Simulation summary

clean (1̄11) face of HfO₂ in the monoclinic phase, Sn atom (in C6H18N3Sn; bonded to 3 N, and to 2 O of the surface) of the adsorbed product of the step Sn(NMe2)4 → Sn(NMe2)3* + NMe2*, coverage 0.76 per nm² by HSE06 ΔSCF on r2SCAN+rVV10 geometries (remark: not checked against measurements; the product may have lower forms) -> core-level Sn 3d5/2 binding-energy shift relative to Sn bonded to 4 N in gaseous Sn(NMe2)4 0.67 eV
bare Cu(111), Sn atom (bonded to 4 F) of intact adsorbed SnF4, coverage 1.14 per nm² by r2SCAN ΔSCF on r2SCAN+rVV10 geometries (remark: not checked against measurements; partly dissociated, with a bond stretched by over 18%) -> XPS chemical shift of Sn 3d5/2 vs. Sn bonded to 4 F in SnF₄(g) (adsorbate-free surface work function added) -4.53 eV, tin 3d5/2 chemical shift (initial-state part, relative to tin bonded to 4 F in SnF₄ vapour, after adding the work function of the surface without adsorbates) -1.69 eV, final-state (FS) term of the Sn 3d5/2 CLS (ref. Sn bound to 4 F in SnF₄ gas, adsorbate-free surface WF added) -2.84 eV